{"formula": "amorphous multicomponent oxide with In, Ga and Zn cations in a mole ratio of 4:1:1", "case": "In atom (bonded to 5 O and 1 H; to 6 O without the defect; 1.84 Å from the defect) at an O vacancy with one H 4.2 Å away (charge -1; as H on metal; the missing O was bonded to 1 In and 2 Ga; the metals nearest to the vacant site are Zn at 1.7 Å, In at 1.8 Å, In at 2.3 Å, In at 2.4 Å and Ga at 3.5 Å)", "xc": "r2SCAN", "remark": "such values missed their lab check, which had only other elements; a learned potential made the glass; metals trap two of the electrons, and in HSE06 such forms are almost never as stable as charge +1", "¹¹⁵In quadrupolar coupling constant C_Q [MHz]": -57, "asymmetry parameter η of the electric field gradient tensor": 0.74}
{"formula": "amorphous multicomponent oxide with In, Ga and Zn cations in a mole ratio of 3:2:1", "case": "In atom (bonded to 6 O at 2.13 to 2.29 Å), pristine structure from quench run 5", "xc": "LAK on r2SCAN geometries", "remark": "such values missed their lab check, which had only other elements; a learned potential made the glass", "¹¹⁵In quadrupolar coupling constant C_Q [MHz]": -173}
{"formula": "amorphous In-Zn oxide (In:Zn = 1:5)", "case": "In atom (bonded to 5 O at 2.02 to 2.26 Å), defect-free, quenched sample 6", "xc": "LAK on r2SCAN geometries", "remark": "such values missed their lab check, which had only other elements; a learned potential made the glass", "¹¹⁵In quadrupolar coupling constant C_Q [MHz]": -284}
{"formula": "amorphous In2O3", "case": "In atom (bonded to 6 O at 2.13 to 2.45 Å), pristine structure from quench run 7", "xc": "r2SCAN with semicore states", "remark": "such values missed their lab check, which had only other elements; a learned potential made the glass", "¹¹⁵In quadrupolar coupling constant C_Q [MHz]": -179}